Calculated properties

We ran r2SCAN+rVV10 on Co2Ta4Se13 in C2/m and found that its mean Bader basin volume (Co) is 11.1 Å³, its mean Bader basin volume (Ta) is 13.1 Å³ and its mean Bader basin volume (Se) is 26.2 Å³.

We ran r²SCAN on MnPt4 in I4/m and found that its mean Bader basin volume (Mn) is 9.7 Å³ and its mean Bader basin volume (Pt) is 16.5 Å³.

We ran r²SCAN on Sr6Ir5O15 in R32 and found that its mean Bader basin volume (Sr) is 16.5 Å³, its mean Bader basin volume (Ir) is 13.2 Å³ and its mean Bader basin volume (O) is 12.8 Å³.

When tetragonal thallium monosulfide in I4/mcm is calculated with r2SCAN+rVV10, the mean Bader basin volume (Tl) is 24.3 Å³ and the mean Bader basin volume (S) is 27.3 Å³.

When SrTi2As2O in P4/mmm is calculated with r²SCAN, the mean Bader basin volume (Sr) is 20.0 Å³, the mean Bader basin volume (Ti) is 9.9 Å³, the mean Bader basin volume (As) is 31.5 Å³ and the mean Bader basin volume (O) is 12.2 Å³.

We ran r²SCAN on Hf2TiNi3PdAs4 in Pm and found that its mean Bader basin volume (Hf) is 13.4 Å³, its mean Bader basin volume (Ti) is 10.3 Å³, its mean Bader basin volume (Ni) is 13.0 Å³, its mean Bader basin volume (Pd) is 16.8 Å³ and its mean Bader basin volume (As) is 20.2 Å³.

We ran r2SCAN+U on Mg14ZnMnO16 in Pmmm and found that its mean Bader basin volume (Mg) is 4.5 Å³, its mean Bader basin volume (Zn) is 8.4 Å³, its mean Bader basin volume (Mn) is 8.9 Å³ and its mean Bader basin volume (O) is 13.9 Å³.

We ran r²SCAN on Gd6Ni2Sn in Immm and found that its mean Bader basin volume (Gd) is 24.3 Å³, its mean Bader basin volume (Ni) is 24.5 Å³ and its mean Bader basin volume (Sn) is 40.7 Å³.

When SrMg4AgIn2 in R-3m is calculated with r²SCAN, the mean Bader basin volume (Sr) is 22.2 Å³, the mean Bader basin volume (Mg) is 9.8 Å³, the mean Bader basin volume (Ag) is 38.0 Å³ and the mean Bader basin volume (In) is 49.0 Å³.

When FeAlB in Pmma is calculated with r²SCAN, the mean Bader basin volume (Fe) is 13.0 Å³, the mean Bader basin volume (Al) is 4.3 Å³ and the mean Bader basin volume (B) is 11.7 Å³.

We ran r²SCAN on Sc3Pt4Al in P4/mmm and found that its mean Bader basin volume (Sc) is 10.0 Å³, its mean Bader basin volume (Pt) is 24.8 Å³ and its mean Bader basin volume (Al) is 5.9 Å³.

When Ni12AlAs3 in P4/mmm is calculated with r²SCAN, the mean Bader basin volume (Ni) is 10.9 Å³, the mean Bader basin volume (Al) is 5.1 Å³ and the mean Bader basin volume (As) is 13.8 Å³.

We ran r2SCAN+U on SrFe2O4 in P21/c and found that its mean Bader basin volume (Sr) is 17.6 Å³, its mean Bader basin volume (Fe) is 9.6 Å³ and its mean Bader basin volume (O) is 16.0 Å³.

We ran r2SCAN+rVV10 on MnTiTe4 in P2/m and found that its mean Bader basin volume (Mn) is 12.3 Å³, its mean Bader basin volume (Ti) is 10.9 Å³ and its mean Bader basin volume (Te) is 35.0 Å³.

We ran r²SCAN on SiAt4O12 in P-1 and found that its mean Bader basin volume (Si) is 2.6 Å³, its mean Bader basin volume (At) is 16.0 Å³ and its mean Bader basin volume (O) is 14.5 Å³.

When Li2ZnI3Br in Pmn2_1 is calculated with r2SCAN+rVV10, the mean Bader basin volume (Li) is 4.0 Å³, the mean Bader basin volume (Zn) is 15.1 Å³, the mean Bader basin volume (I) is 53.0 Å³ and the mean Bader basin volume (Br) is 42.9 Å³.

We ran r²SCAN on V5Al3 in I4/mmm and found that its mean Bader basin volume (V) is 13.6 Å³ and its mean Bader basin volume (Al) is 14.9 Å³.

When Ca(BH4)2 in P42/m is calculated with r²SCAN, the mean Bader basin volume (Ca) is 13.2 Å³, the mean Bader basin volume (B) is 3.6 Å³ and the mean Bader basin volume (H) is 9.6 Å³.

When Pd5Au2Bi in I4/mmm is calculated with r²SCAN, the mean Bader basin volume (Pd) is 15.9 Å³, the mean Bader basin volume (Au) is 17.7 Å³ and the mean Bader basin volume (Bi) is 18.4 Å³.

When CuAg5 in P4/mmm is calculated with r²SCAN, the mean Bader basin volume (Cu) is 12.6 Å³ and the mean Bader basin volume (Ag) is 17.1 Å³.

We ran r2SCAN+U on MgCoGeO4 in Imma and found that its mean Bader basin volume (Mg) is 5.4 Å³, its mean Bader basin volume (Co) is 9.0 Å³, its mean Bader basin volume (Ge) is 6.2 Å³ and its mean Bader basin volume (O) is 13.2 Å³.

When MgAg in Pnma is calculated with r²SCAN, the mean Bader basin volume (Mg) is 6.7 Å³ and the mean Bader basin volume (Ag) is 29.6 Å³.

We ran r²SCAN on CaAg2TeS4 in Imma and found that its mean Bader basin volume (Ag) is 19.0 Å³, its mean Bader basin volume (Ca) is 12.8 Å³, its mean Bader basin volume (Te) is 20.5 Å³ and its mean Bader basin volume (S) is 24.8 Å³.

We ran r²SCAN on CaYCo4P4 in P4/mmm and found that its mean Bader basin volume (Ca) is 11.8 Å³, its mean Bader basin volume (Y) is 13.7 Å³, its mean Bader basin volume (Co) is 11.5 Å³ and its mean Bader basin volume (P) is 16.7 Å³.

We ran r²SCAN on Sr2YPd4Ga3 in P-4m2 and found that its mean Bader basin volume (Sr) is 19.1 Å³, its mean Bader basin volume (Y) is 16.7 Å³, its mean Bader basin volume (Pd) is 25.4 Å³ and its mean Bader basin volume (Ga) is 19.4 Å³.

When Li2AgLaBr6 in R3 is calculated with r2SCAN+rVV10, the mean Bader basin volume (Li) is 3.9 Å³, the mean Bader basin volume (Ag) is 21.2 Å³, the mean Bader basin volume (La) is 22.1 Å³ and the mean Bader basin volume (Br) is 37.0 Å³.

We ran r²SCAN on TaSi2 in I4/mmm and found that its mean Bader basin volume (Ta) is 13.9 Å³ and its mean Bader basin volume (Si) is 14.8 Å³.

We ran r²SCAN on SrCa4Al5Sn in P-6m2 and found that its mean Bader basin volume (Sr) is 20.9 Å³, its mean Bader basin volume (Ca) is 16.6 Å³, its mean Bader basin volume (Al) is 28.2 Å³ and its mean Bader basin volume (Sn) is 59.2 Å³.

When Ba2ZnAs2 in P2_1/c is calculated with r2SCAN+rVV10, the mean Bader basin volume (Ba) is 29.1 Å³, the mean Bader basin volume (Zn) is 22.7 Å³ and the mean Bader basin volume (As) is 39.3 Å³.

We ran r²SCAN on NaSH (sodium bisulfide) in P2_1/m and found that its mean Bader basin volume (Na) is 9.7 Å³, its mean Bader basin volume (H) is 6.2 Å³ and its mean Bader basin volume (S) is 35.1 Å³.

We ran r²SCAN on LaPd6Au in P4/mmm and found that its mean Bader basin volume (La) is 17.4 Å³, its mean Bader basin volume (Pd) is 16.7 Å³ and its mean Bader basin volume (Au) is 18.2 Å³.

When LiPbCeSe3 in P2_1/m is calculated with r2SCAN+rVV10, the mean Bader basin volume (Li) is 3.5 Å³, the mean Bader basin volume (Pb) is 25.7 Å³, the mean Bader basin volume (Ce) is 21.7 Å³ and the mean Bader basin volume (Se) is 35.6 Å³.